DFT results

When Ga3In2N7Sc2 [I4/mmm] is calculated with HSE06, the theoretical direct band gap is 2.152 eV.
We ran LDA on tricalcium divanadate (Ca3V2O8) [C2/m] (-2.25% [010] uniaxial strain) and found that its theoretical direct band gap is 3.532 eV. In experiments on unstrained Ca3V2O8 (R3c), the optical gap is 3.5 eV (fundamental absorption boundary, optical absorption).
When InSSb3Te5 [Cm] is calculated with HSE06, the theoretical direct band gap is 0.782 eV.
We ran vdW-DF-cx on Pb4SeTe4Zn [I4/mmm] and found that its theoretical direct band gap is 0.918 eV.
When CaIn2Te4 [I422] is calculated with revTPSS, the theoretical direct band gap is 1.133 eV.
We ran PBEsol on AlSc3Te6 [R-3] and found that its theoretical direct band gap is 0.779 eV.
We ran HSE06@PBE on CdO3Zn2 [I-4m2] and found that its theoretical direct band gap is 1.722 eV.
We ran HSE06 on Ba2CaMgCd2Bi2As2 [Cm] and found that its theoretical direct band gap is 0.681 eV.
We ran HSE06 on Ba2BiLi2Sb [P-6m2] ([0001], [11-20] shear strain component = +3%) and found that its theoretical direct band gap is 1.301 eV, its m_h* (harmonic average over directions) is 0.227 m_e, its E_strained − E_unstrained is 2.361 meV per atom and its shearing stress is 0.768 GPa.
We ran LDA (VWN) on Ba2BrLiO6 [Fm-3m] and found that its theoretical direct band gap is 0.493 eV.
When Cd4S3Te3Zn2 [Cm] is calculated with HLE16, the theoretical direct band gap is 1.258 eV.
We ran HSE06 on a two-dimensional structure of HfSe6Sn2 and found that its theoretical direct band gap is 1.571 eV.
When C10H10Cl4N2Pt [C2/m] is calculated with GW (G0W0 from HSE06), the theoretical direct band gap is 3.335 eV.
When CdH2F4 [Fddd] is calculated with HSE06, the theoretical direct band gap is 7.041 eV, the G_VRH is 20.24 GPa, the E_VRH is 56.12 GPa, the ν_VRH is 0.386, the v_L (polycrystal) is 5.052 km s⁻¹ and the aggregate shear-wave velocity V_S is 2.174 km s⁻¹.
We ran HSE06 on Cd3S4Zn [C2/m] and found that its theoretical direct band gap is 1.213 eV.
When BiCs2O4Sb [C2] is calculated with RS-DDH, the theoretical direct band gap is 4.244 eV.
When Ag2F5In [Cmcm] is calculated with GW (G0W0 from HSE06), the theoretical direct band gap is 4.698 eV.
When xenon(IV) fluoride (XeF4) [I4/m] ([001], [110] shear strain component = +3%) is calculated with HSE06+D3, the theoretical direct band gap is 5.393 eV, the E_strained − E_unstrained is 0.357 meV per atom and the shearing stress is 0.069 GPa.
When Na2Se3Si [Cmc21] is calculated with M08-HX, the theoretical direct band gap is 5.328 eV.
When Ba2O9PbZr3 [C2] is calculated with rMGGAC, the theoretical direct band gap is 4.273 eV.
When LuO6SbZr [P312] (lattice parameters set to LaZrSbO6 values) is calculated with PBEsol, the theoretical direct band gap is 2.845 eV.
We ran DD-r2SCANH on CaF6NaSc [P3] and found that its theoretical direct band gap is 11.90 eV.
When Ge3O8Sn5 [P4mm] (P4mm ordered phase, 50% dissimilar pairs) is calculated with HSE06@PBE, the theoretical direct band gap is 1.986 eV.
We ran HSE06 on CaIrO3-type Al2O3 [Cmcm] (at 6 GPa) and found that its theoretical direct band gap is 6.825 eV. Experiment gives Al2O3 (sapphire, R-3c) at ambient pressure a band gap of 9.0 eV.